HgCdS$_{2}$ (mercury cadmium sulfide) (P3m1, #156)
functional: DFT (PBEsol)
volumetric mass density: 6.220 g/cm^3
average distance from each atom to its closest neighbor: 2.534 Å
a: 4.150 Å
cell length c: 6.751 Å
average nearest-neighbor distance at the 4-coordinate Cd site: 2.530 Å